transition-state theory on optB88-vdW//r2SCAN+rVV10 (no better than guessing on published processes) predicts that the initial uptake of MoOCl4 after the inhibitor pyridine (100 Pa; a full layer wherever it stays) on pristine TiN(100) against an amorphous SiO$_{2}$ surface carrying 4.1 OH groups per nm² (10 Pa precursor partial pressure) (remark: r2SCAN+rVV10 missed its lab check on sticking probabilities; first steps on ideal surfaces, not a film's selectivity; one patch of a glass that a learned potential made; the limits are for a further step that takes 1 s or no time; the slab has a lower form; this approach missed its lab check on selectivity; uptake on TiN(100) may be too high) has a lower bound on log₁₀(r_TiN(100)/r_SiO$_{2}$) at 550 °C of -2.4 and an upper-bound log10 uptake-rate ratio TiN(100)/SiO$_{2}$ at 550 °C of 2.4.